First-principles data

Calculations on rhombohedral ScNbCo<sub>2</sub>Sn<sub>2</sub> [R3m] with PET-OMat-S (machine-learned potential) yield a lowest optical phonon frequency at Γ (imaginary shown as negative) of 106.2 1/cm.

Calculations on NiSi [Pmmn] with GGA-PBE yield a lowest optical phonon frequency at Γ (imaginary shown as negative) of 174.0 1/cm.

With Stillinger-Weber (force field), we obtain for a freestanding sheet of WSSe (biaxial strain ε<sub>∥</sub> = +3%) a lowest optical phonon frequency at Γ (imaginary shown as negative) of 200.7 1/cm.

Calculations on tetragonal ZrAgZnC<sub>2</sub> [I-4m2] (-2.4% biaxial (001) strain at constant perpendicular cell length) with GGA-PBE yield a lowest optical phonon frequency at Γ (imaginary shown as negative) of -31.03 1/cm.

With GGA-PBE, we obtain for B2 CoGa [Pm-3m] (+1.6% uniaxial strain along [111], other dimensions held) a lowest optical phonon frequency at Γ (imaginary shown as negative) of 208.7 1/cm.

Calculations on orthorhombic In<sub>2</sub>AlGaO<sub>6</sub> [Imm2] with MACE-MPA-0 (machine-learned potential) yield a lowest optical phonon frequency at Γ (imaginary shown as negative) of 48.06 1/cm.

With r2SCAN+D3(BJ)-ATM, we obtain for alpha-MgCl<sub>2</sub> a lowest optical phonon frequency at Γ (imaginary shown as negative) of 161.1 1/cm, an average high-frequency dielectric constant of 2.740, a long-wavelength index of refraction (isotropic average) of 1.655 and an extraordinary minus ordinary refractive index of -0.070. In experiments on it, the refractive index is 1.59 (298 K).

With PET-OMAD-S (machine-learned potential), we obtain for a freestanding sheet of MoS<sub>2</sub> (biaxial strain ε<sub>∥</sub> = +0.8%) a lowest optical phonon frequency at Γ (imaginary shown as negative) of 261.6 1/cm.

Calculations on hexagonal Ge<sub>3</sub>C [P6<sub>3</sub>mc] with GGA-PBEsol yield a lowest optical phonon frequency at Γ (imaginary shown as negative) of 49.09 1/cm.

With PET-MAD-S 1.6+D3(BJ) (machine-learned potential), we obtain for In2PAs [P-4m2] (+1.2% biaxial strain in the (001) plane) a lowest optical phonon frequency at Γ (imaginary shown as negative) of 61.25 1/cm.

Calculations on rutile TiO<sub>2</sub> [P4<sub>2</sub>/mnm] with GGA-PBEsol (remark: doubtful) yield a lowest optical phonon frequency at Γ (imaginary shown as negative) of 83.69 1/cm.

With LDA, we obtain for cubic CdAl [Fd-3m] a lowest optical phonon frequency at Γ (imaginary shown as negative) of 103.8 1/cm.

With SevenNet-0 (machine-learned potential), we obtain for ε-FeSi (-1.6% strain applied along the [111] axis) a lowest optical phonon frequency at Γ (imaginary shown as negative) of 110.5 1/cm.

Calculations on InGaAs2 [P3m1] (-1% biaxial strain in the (0001) plane) with GGA-PBEsol yield a lowest optical phonon frequency at Γ (imaginary shown as negative) of 43.03 1/cm.

With GGA-PBEsol, we obtain for monoclinic SnGe [C2/m] (+4.5% biaxial (010) strain at constant perpendicular cell length) a lowest optical phonon frequency at Γ (imaginary shown as negative) of 38.00 1/cm.

With PET-MAD-S 1.6+D3(BJ) (machine-learned potential), we obtain for hexagonal AlBNSb [P-6m2] (in the unit cell of AlBNAs) (remark: doubtful: it relaxed to a cell whose proportions differ from the given one's by over 8%) a lowest optical phonon frequency at Γ (imaginary shown as negative) of -381.9 1/cm.